| Crystal | System | Method | Remark | Result |
|---|---|---|---|---|
| Si | substitutional gold dopant, charge 0, spin 1/2, about C1 symmetry, nucleus: Si with 4 Si at 2.35 to 2.36 Å, 3.81 Å from the atom with the most spin | r²SCAN on HSE06 geometries | not the lowest state that a search found; the ground state is unsure | site spin magnetisation (Voronoi-cell integration) 0.034 electrons |
| amorphous In-Zn oxide (In:Zn = 1:3) | Zn atom (bonded to 4 O; 3.57 Å from the defect) at an O vacancy holding two H (charge 0; as two H on metals; the missing O was bonded to 1 In and 3 Zn; nearest metals Zn at 2.1 Å, Zn at 2.1 Å, Zn at 2.3 Å, In at 2.3 Å and Zn at 3.2 Å) | LAK on r²SCAN geometries | such values missed their lab check; a learned potential made the glass; the sign means little, as η is near 1 | QCC C_Q for Zn-67 -14.2 MHz |
| α-cristobalite SiO2(101) with 4.9 single silanols per nm² | etch step (*O)3Si(NH2) + HF(g) → (*O)3SiF + NH3(g) (HF replacing NH2), 1.63 nm² cell | HSE06-D3(BJ)//r²SCAN+rVV10 | not checked against measurements | adsorption energy of the pre-reaction complex (negative if exothermic) -0.80 eV; overall reaction energy (isolated reactants to isolated products) -0.64 eV; reaction energy before product desorption (relative to isolated reactants) -0.94 eV; desorption energy of the gas-phase product 0.29 eV |
| bare GaN(10-10) | surface Ga atom (bonded to 4 N; 0.8 Å below the surface's top heavy atom; one of 6 alike) | r²SCAN ΔSCF on r²SCAN+rVV10 geometries | its lab check passed, but had no case like this | Ga 2p3/2 BE shift from the substrate signal -0.35 eV; ΔBE_initial(Ga 2p3/2) vs. substrate peak -0.47 eV; final-state term of ΔE_B(Ga 2p3/2) relative to the substrate peak 0.12 eV |